Formula	Symmetry	Case	Functional	Remark	Surface energy σ [J/m²]
AgPdSrBa(110) surface	F-43m	8.1 Å film	MS1	doubtful: it includes the strain energy of another functional's geometry	0.46